Calculated properties

According to r2SCAN+rVV10, RbLiPbCl6 [P312, no. 149] has a mean Bader basin volume (Rb) of 28.7 Å³, a mean Bader basin volume (Li) of 3.6 Å³, a mean Bader basin volume (Pb) of 16.5 Å³ and a mean Bader basin volume (Cl) of 33.5 Å³.

At the DFT-r2SCAN level, triiron aluminide [P6_3/mmc, no. 194] shows a mean Bader basin volume (Fe) of 13.6 Å³ and a mean Bader basin volume (Al) of 8.2 Å³.

According to r2SCAN+rVV10, KNa2YBr6 [R3, no. 146] has a mean Bader basin volume (K) of 21.7 Å³, a mean Bader basin volume (Na) of 9.7 Å³, a mean Bader basin volume (Y) of 14.9 Å³ and a mean Bader basin volume (Br) of 43.3 Å³.

At the r2SCAN+rVV10 level, K2PbZrS4 [P2/m, no. 10] shows a mean Bader basin volume (K) of 20.9 Å³, a mean Bader basin volume (Pb) of 23.7 Å³, a mean Bader basin volume (Zr) of 13.2 Å³ and a mean Bader basin volume (S) of 31.3 Å³.